Simulation summary

With DFT-PBEsol, we obtain for neutral V_Se (next to 2 Al, 1 Cu and 1 Sn) in CuAlSnSe4 (copper aluminum tin selenide) (Imma) (28-atom supercell, referenced to the pure elements) an E_f of 1.74 eV.

With DFT-PBEsol, we obtain for neutral V_Al (next to 4 Al, 4 Ni and 4 Ti) in Ti2TaNi2Al5 intermetallic (P4/mbm) (40-atom supercell, referenced to the pure elements) an E_f of 1.49 eV.

Calculations on neutral Zr_Ta (site 1 of 3) in ZrTaC2 (zirconium tantalum carbide) (P3m1) (36-atom supercell, referenced to the pure elements) with hybrid DFT (HSE06) (remark: doubtful: it includes the strain energy of another functional's geometry) yield an E_f of -0.67 eV.

With DFT (r2SCAN), we obtain for a neutral N interstitial in Hf6FeGe2 (P31m) (27-atom cell, from the pure elements) (remark: doubtful) an E_f of -2.82 eV.

Calculations on neutral Mg_Ta in MgTaRu2 intermetallic (Fm-3m) (32-atom supercell, referenced to the pure elements) with DFT-PBEsol yield an E_f of 2.09 eV.

With PET-OMAD-S (machine-learned potential), we obtain for neutral V_Zr in Hf2ZrAl intermetallic (P4/mmm) (32-atom supercell, referenced to the pure elements) an E_f of 2.23 eV.

Calculations on neutral V_Ni (next to 8 Al and 6 Ni) in Ni3CuAl2 intermetallic (P4/mmm) (24-atom supercell, referenced to the pure elements) with BLYP (remark: doubtful: it includes the strain energy of another functional's geometry) yield an E_f of 0.58 eV.

With MS0, we obtain for neutral Rh_Zr in MgZrRhNi intermetallic (F-43m) (32-atom supercell, referenced to the pure elements) an E_f of 1.79 eV.